{"compound": "unsupported (101) slab of rutile TiO2 (space group P42/mnm) containing 2 cation layers", "system": "bare", "method": "LDA on r²SCAN+rVV10 geometries", "remark": "not checked against measurements; these methods wrongly put other TiO2 phases below rutile", "energy relative to the bulk rutile (P42/mnm) phase [meV per cation]": 956.8}